DFT results

HfTi2N3 in C2/m / r2SCAN / N(E) within ~0.4 eV of EF 0.385 states/eV per atom
Cu6Hf2TaAs6 in P-31m, +3% biaxial strain in the (11-20) plane / PBEsol / N(E) within ~0.4 eV of EF 0.368 states/eV per atom / E(ε) − E(0) 14.90 meV per atom / average in-plane stress (tensile positive) 4.841 GPa
Fe2Pt3Pd7 in C2/m / r2SCAN / N(E) within ~0.4 eV of EF 0.826 states/eV per atom / spin polarization near the Fermi level -29.89 % / maximum local spin moment 3.483 μ_B
BaMgAg2Al in F222, F222 order / PBEsol / N(E) within ~0.4 eV of EF 0.580 states/eV per atom / energy relative to the ordered I-4m2 structure -0.987 meV per atom
C₈H₆N₂O₂Te₄ in #2, P = 2 GPa / LDA / N(E) within ~0.4 eV of EF 0.072 states/eV per atom
Sr₃TiAl₂O₉ in #164, +3% uniaxial deformation along [0001], cell otherwise fixed / PBEsol / N(E) within ~0.4 eV of EF 0.566 states/eV per atom / E(ε) − E(0) 8.635 meV per atom / σ (uniaxial, tension positive) 8.411 GPa
Sn6TeSe in Pmm2, +1.6% biaxial strain in the (010) plane / TM (remark: doubtful) / N(E) within ~0.4 eV of EF 0.400 states/eV per atom
CaV₄O₁₀ in #25, without spin polarization / PBEsol / N(E) within ~0.4 eV of EF 0.478 states/eV per atom / total energy referenced to the ferromagnetically initialised calculation 18.92 meV per V atom